Compound; Space group; System; Functional; Remark; Result
thermal ALD of Ni2Si on Ni-terminated δ-Ni2Si(100) (axes b < a < c) from Ni(PF3)4, then SiCl4, then H2; -; doses: 10 Pa for 2 s then 100 Pa for 10 s then 100 Pa for 10 s, with 5 s purges; a mean-field microkinetic model on rev-vdW-DF2 (worse than guessing on published processes); "this model missed its lab check; growth from the precursor alone may be false; unlimited, CVD-like growth from an endless supply of gas, off the film's composition, with solid Ni12P5 favoured"; "net Ni GPC at 100 °C 0.61 atoms/nm²; net Si GPC at 100 °C 0.017 atoms/nm²"
RhF₆ on Rh(111) with 9.9 preadsorbed H atoms per nm²; -; periodic surface cell of 1.01 square nanometres; RPBE//rev-vdW-DF2; the same calculation in rev-vdW-DF2 missed its lab check on clean surfaces; "adsorption energy, with more negative values meaning stronger binding -2.81 eV; adsorption energy relative to that on the clean surface (positive = destabilized) 0.25 eV"
GaN; -; vacancy–Mn complex (V_{Ga}–Mn_{Ga}), charge -3, spin 2, about Cs symmetry, nucleus: Ga with 4 N at 1.92 to 1.96 Å, 3.24 Å from the atom with the most spin, mean of 2 alike; HSE06 hybrid DFT; "may be spin-contaminated; the isotropic part lacks core polarization"; "⁶⁹Ga principal hyperfine coupling constant (smallest in magnitude) 9.67 MHz; intermediate-magnitude principal value of the ⁶⁹Ga hyperfine tensor 10.4 MHz; principal value of A(⁶⁹Ga) with the greatest magnitude 11.9 MHz"
Ge(111), with one Cl on each top Ge atom, after adsorbing 1.6 Cl per nm²; -; reaction 1/2 Cl2(g) → Cl(surface), 1.25 nm² cell; HSE06//r2SCAN+rVV10; "r2SCAN+rVV10 missed its lab check on metals; a rebuilt layer, which a real surface needn't reach"; average ΔE of reaction over the coverage range from zero to the present coverage -0.30 eV
MgZnO2 (Pmc21) with Al on 3.12% of the Mg sites (6.6×10²⁰ cm⁻³); -; ordered alloy, periodic array of neutral dopants, at the undoped r2SCAN lattice, no spin-orbit coupling; LAK on r2SCAN geometries; not checked against measurements; "dopant-induced energy shift of the lowest-lying state split from the valence-band edge -0.051 eV; VBM spectral weight (lowest split component) 29 %; doping-induced shift of the second-lowest sublevel of the split valence band edge 0.017 eV; SW of the 2nd-lowest VBM sublevel 62 %"
pristine Cu₂O (111) facet; -; "C atom (in C4H10Ga; bonded to 3 H and C; one of 2 alike) of reacted GaEt3 (split into C4H10Ga (on O) and C2H5CuO (with CuO from the slab, with no bond to the surface)), adsorbed at a surface density of 0.81 × 10¹⁴ per cm²"; r2SCAN on r2SCAN+rVV10 geometries; "another termination may be more stable; the surface is metastable, as it has a lower form; includes a rearrangement of the slab; other products may be lower"; "Bader effective charge of carbon in the ground state 0.01 e; final-state Bader charge of C, including the core-hole charge -1.11 e; extra electrons in the adsorbate's Bader volumes with the core hole relative to the ground state (overestimate of charge transfer) 0.13; peak-to-peak variation of the initial-state carbon 1s shift among like atoms 0.12 eV"
amorphous In-Zn oxide (In:Zn = 2:1); -; "O atom (bonded to 3 In and 1 Zn; to 2 In and 1 Zn without the defect; 3.00 Å from the defect) at an O vacancy holding one H (charge -1; as H on metal; the missing O was bonded to 3 In; nearest metals In at 1.9 Å, In at 2.0 Å, In at 2.7 Å, Zn at 3.0 Å and Zn at 3.1 Å)"; HSE06 on r2SCAN geometries; "such values missed their lab check; a learned potential made the glass; it may ionize in a larger cell; metals trap two of the electrons, and in HSE06 such forms are almost never as stable as charge +1"; nuclear quadrupole coupling constant C_Q of ¹⁷O 3.33 MHz
α-cristobalite SiO2(101) with 4.9 single silanols per nm²; -; "reaction O-SbCl2* + Se(SiMe3)2 → O-SbCl(Se(SiMe3))* + SiMe3Cl (ligand swap with a co-reactant; following O-H* + SbCl3 → O-SbCl2* + HCl; the grafted Sb is bonded to one O of the surface), 1.63 nm² cell"; rev-vdW-DF2//r2SCAN+rVV10; not checked against measurements; "adsorption energy before reaction (negative if bound) -0.96 eV; reaction energy after desorption of the gaseous product, relative to the separated reactants -0.63 eV; reaction energy ΔE, separated reactants → adsorbed products (before desorption) -0.77 eV; desorption energy of the volatile product 0.14 eV"
4H-CSi; P6₃mc; Al-for-C substitution, at the k site of C, total magnetic moment 1 μ_B for q = +4 and 2 μ_B for q = +3; DD-r2SCAN; "it has rearranged away from the named sites; the spin is unsure"; "offset ΔQ of the potential energy curve minima for charge states +4 and +3 7.03 amu^½ Å; largest single-atom relaxation between charge states +4 and +3 1.27 Å"
Mo3Al; Pm-3n; La on Al's site, rich limits set by the pure elements or spontaneous vacancies, ignoring other compounds; optB86b-vdW on r2SCAN geometries; not checked against measurements; "dissolution energy of La from bulk La (Mo-rich) 4.23 eV; dissolution energy of La from bulk La (Al-rich) 5.14 eV"
O vacancy with 2 added F atoms near the monoclinic HfO₂(001)/amorphous SiO₂ interface; -; a-SiO₂ side of interface 1, d = 0.6 Å; r2SCAN meta-GGA; "one site in one model; one charge is only metastable; the same calculation in HSE06 missed its lab check"; E(0/-1) − E_v, m-HfO₂ 4.81 eV
hydroxyl-covered monoclinic ZrO₂(-111) with a bridging OH density of 4.5 × 10¹⁴ cm⁻²; -; "surface O atom (bonded to 2 Zr, and to Zr of the adsorbate; 0.3 Å below the adsorbate-free surface's top heavy atom) beside the adsorbed product of the step O-H* + ZrBr4 → O-ZrBr3* + HBr, adsorbed at a surface density of 0.75 × 10¹⁴ per cm²"; HSE06 ΔSCF on r2SCAN+rVV10 geometries; "its lab check passed, but had no case like this; the product may have lower forms"; "E_B(O 1s) (adsorbate-free surface E_vac = 0, calibrated to one experimental line) 534.41 eV; binding energy offset of the oxygen 1s photoemission peak from the substrate's own peak -0.22 eV"